First-principles data

According to PBEsol, SrIn2Ag3 in P6/mmm has a density of electronic states g(E) within roughly 0.2 eV on either side of the Fermi level of 0.444 states/eV per atom, a G_H of 26.80 GPa, a VRH Young's modulus of 70.59 GPa, an elastic constant C11 of 87.65 GPa, an elastic constant C12 of 45.39 GPa and an elastic constant C13 of 47.84 GPa.